Simulation summary

With r2SCAN, we obtain for Sr2In3Sn (Cm) a density of states at the Fermi level with spin-orbit coupling of 0.38 per eV per atom.